Calculated properties

We ran SevenNet-0 (machine-learned potential) on Mg4ZrAg5 (space group P4/mmm) and found that its elastic constant C44 is 30.10 GPa, its Poisson's ratio (Hill average) is 0.408, its longitudinal speed of sound in a polycrystal is 3.631 km/s, its transverse speed of sound in a polycrystal is 1.433 km/s and its elastic Debye temperature is 181.3 K.
We ran GGA-PBEsol on MnFeCo2Pd6 (space group P21/m) and found that its volume is 13.5 Å³ per atom.
When V₂FeCo₃ (space group C2, #5) is calculated with GGA-PBEsol, the lattice constant a is 4.287 Å, the lattice constant b is 7.595 Å, the lattice constant c is 4.271 Å, the density is 8.432 g/cm³, the mean distance to the nearest neighbour is 2.453 Å and the β of the conventional cell is 108.7 °.
When Sc₂Ru₄GaSn (space group P4/mmm, #123) is calculated with PET-MAD-S 1.6 (machine-learned potential), the volume is 15.5 Å³ per atom.
We ran AM05 on WP (tungsten monophosphide) (space group P6₃/mmc, #194) (remark: doubtful: it includes the strain energy of another functional's geometry) and found that its energy of formation is 0.29 eV per atom.
We ran r2SCAN+D3(BJ) on W2Re2S5Te3 (space group P3m1) and found that its volume is 20.0 Å³ per atom.
We ran DFT-LDA on C6H4ClNO (space group P21) (at 0.5 GPa) (remark: doubtful) and found that its hole mass (harmonic mean over directions) is 5.536 m_e.
We ran MACE-MPA-0 (machine-learned potential) on ZrRu₂Si₃ (space group I4/mmm, #139) and found that its energy of formation is -0.57 eV per atom.
When Sc₂IrNi₂Pt (space group P1, #1) is calculated with BEEF-vdW (remark: doubtful: it includes the strain energy of another functional's geometry), the energy relative to the C2/m order is 18.34 meV/atom.
We ran optB88-vdW on Hf3AgCu2Zn3 (space group P-62m) (remark: doubtful: it includes the strain energy of another functional's geometry) and found that its energy of formation is -0.16 eV per atom.
When ScHOSe (space group Cmc21) is calculated with r2SCAN+D3(BJ), the volume is 16.9 Å³ per atom.
We ran CAM-B3LYP on CuAs₂O₆ (space group P1̄, #2) and found that its largest spin moment on one atom is 0.730 μB.